Simulation summary

We ran DFT-r2SCAN on the Pd₂Au₂Bi(1 0 0) surface (P4/mbm, tetragonal) (10.8 Å thick film) and found that its computed band gap E_g is 0.0 eV.
When the (100) surface of TaNbN2 (Imm2) (7.2 Å film) is calculated with DFT-HSE06, the computed band gap E_g is 0.0 eV.
In the lab, bulk TaNO (P21/c) shows a band gap of 2.5 eV (approximate value). When the baddeleyite-type TaNO(1 1 0) surface (7.0 Å thick film) is calculated with DFT-HSE06, the computed band gap E_g is 2.9 eV.
We ran HISS on Cs₃HSe₂O₈ (C2/m, monoclinic) and found that its computed band gap E_g is 7.1 eV.
We ran DFT-PBEsol on the MnFe₃Co₂(0 1 0) surface (Cmmm, orthorhombic) (11.9 Å thick film) and found that its computed band gap E_g is 0.0 eV.
When TiVCoAl (F-43m, cubic) is calculated with r2SCAN+rVV10, the computed band gap E_g is 0.7 eV.
We ran HSE12s on the TiGeO₄(1 0 0) surface (C2/m, monoclinic) (4.7 Å thick film) and found that its computed band gap E_g is 3.9 eV.
When Nb₄Ru₈Li₃In (Pm-3m, cubic) is calculated with DFT-r2SCAN, the computed band gap E_g is 0.0 eV.
When the (100) surface of MnFe7 (I4/mmm) (5.9 Å film) is calculated with DFT-PBEsol (remark: doubtful), the computed band gap E_g is 0.0 eV.
When Ti₄IrCo (P4/mmm, tetragonal) is calculated with HISS, the computed band gap E_g is 0.0 eV.